MACE-MPA-0 (machine-learned potential) gives Sn₂GeSiO₈ (P2/m, #10) (remark: doubtful: the cell and its end members may not have kept one structure) a mixing energy relative to Ge₃SiO₈ and Sn₃SiO₈ in the P2/m structure of 26.83 meV/atom.